Calculated properties

decomposition of HCl* to Cl* and H* on the (101̄2) surface of NbSi₂, Si-terminated and precovered with 9.1 Cl per nm², 1.53 nm² cell
functional: r2SCAN+rVV10//rev-vdW-DF2
remark: the same calculation in rev-vdW-DF2 missed its lab check on clean surfaces' barriers; the surface itself rearranges; the layer rearranges into a higher form than its reference, and a lower one may exist; the layer rearranges into a lower form than its reference; the layer has a lower arrangement that the search missed; counts from the reactant's rearranged layer; the search may have missed a lower arrangement of the layer; may include a further rebuilding of the surface
reverse reaction barrier with respect to separately adsorbed products: 2.28 eV

H₂* → 2 H* on hfac-precovered Ir(211) (2.2 hfac nm⁻²), 1.82 nm² cell, hfac: hexafluoroacetylacetonate
functional: r2SCAN+rVV10//rev-vdW-DF2
remark: the same calculation in rev-vdW-DF2 missed its lab check on clean surfaces' barriers; the saddle is mainly another motion than the bond's breaking
reverse reaction barrier with respect to separately adsorbed products: 1.06 eV